{"compound": "SnO(001)/As2Te3(001) stack", "method": "r2SCAN+rVV10 with HSE06 band edges", "valence offset (film less substrate) [eV]": 0.302, "conduction offset (film less substrate) [eV]": -0.121}
{"compound": "TiO2(101) [I41/amd]/Si(111) stack, coincidence cell 2", "method": "r2SCAN+rVV10 with HSE06 band edges", "valence offset (film less substrate) [eV]": -2.80, "conduction offset (film less substrate) [eV]": -0.321, "measured": "the interface of Si with TiO2 (amorphous): conduction band offset 0.1 eV (TiO2's edge is the higher, film); the interface of Si with TiO2 (anatase): valence band offset 1 eV (Si's edge is the higher, film, amorphous interfacial layer present, temperature-dependent leakage current)"}
{"compound": "2D heterostructure HfS2/PtTeSe", "method": "r2SCAN+rVV10", "binding energy [meV/Å²]": 14.3, "spacing [Å]": 3.34, "interface dipole [eV]": 0.00624}
{"compound": "Ag(111)/AgAlSe2(103) junction, coincidence cell 2", "method": "r2SCAN+rVV10", "remark": "this method failed a lab check: work of separation", "work of separation [J/m²]": 1.08}